First-principles data

PBE+D3(BJ) predicts that the (100) face of rutile tin dioxide (4.8 Å thick film) has an electron affinity χ of 6.57 eV. When SnO2 (P42/mnm) is measured, the electron affinity is 4.9 eV.